Calculated properties

According to PBEsol on HSE06 geometries, the point defect Ni_Si in 3C-carborundum (3C polytype, charge -1, spin 3/2, about Td symmetry, nucleus: Ni with 4 C at 1.98 Å, part of the defect and with the most spin) has a Voronoi spin population of the atom of 1.243 electrons.

At the HSE06 hybrid DFT level, the point defect Os_Ti in rutile titanium(IV) oxide (space group P42/mnm) (charge -1, spin 1/2, about C2h symmetry, nucleus: Ti with 6 O at 1.87 to 2.05 Å, 2.84 Å from the atom with the most spin, mean of 2 alike) shows a Voronoi spin population of the atom of -0.008 electrons and a d-projected spin magnetization within the atom's PAW sphere of -0.008 electrons.

At the DD-PBE0 on HSE06 geometries level, the Ga_Si–Mn_i pair in elemental silicon-I (charge 0, spin 2, about Cs symmetry, nucleus: Si with 4 Si at 2.33 to 2.36 Å, 4.82 Å from the atom with the most spin, mean of 2 alike) shows a Voronoi spin population of the atom of 0.021 electrons.

At the HSE06 hybrid DFT level, the Ti_Hf–V_Hf pair in HfSiO4 (hafnium(IV) silicate) (space group I41/amd) (charge -1, spin 1/2, about C1 symmetry, nucleus: Si with 4 O at 1.63 Å, 3.41 Å from the atom with the most spin) (remark: this charge is never the stable one) shows a Voronoi spin population of the atom of -0.001 electrons.

According to r2SCAN on HSE06 geometries, the S_O–F_i pair in low quartz (silicon(IV) oxide) (charge 0, spin 1/2, about C1 symmetry, nucleus: F with 1 Si at 1.60 Å, part of the defect, 4.23 Å from the atom with the most spin) has a Voronoi spin population of the atom of 0.001 electrons.

According to r2SCAN on HSE06 geometries, the O_C–Sn_C pair in C (carbon) (space group Fd-3m) (charge +1, spin 1/2, about Cs symmetry, nucleus: C with 4 C at 1.51 to 1.56 Å, 1.51 Å from the atom with the most spin) has a Voronoi spin population of the atom of -0.011 electrons.

According to HSE06 hybrid DFT, the point defect Pd_Hf in monoclinic hafnium(IV) oxide (charge -3, spin 1/2, about C1 symmetry, nucleus: Hf with 7 O at 1.95 to 2.29 Å, 3.67 Å from the atom with the most spin) has a Voronoi spin population of the atom of 0.007 electrons and a d-projected spin magnetization within the atom's PAW sphere of 0.006 electrons.

At the r2SCAN on HSE06 geometries level, the Sn_Ge–H_i pair in zinc-blende SiGe (an ordered alloy, charge 0, spin 1/2, about C3v symmetry, nucleus: Si with 1 H at 1.56 Å, 3 Ge at 2.39 Å and 1 Sn at 2.85 Å, 2.85 Å from the atom with the most spin) (remark: this charge is never the stable one; sensitive to the k-mesh) shows a Voronoi spin population of the atom of 0.045 electrons.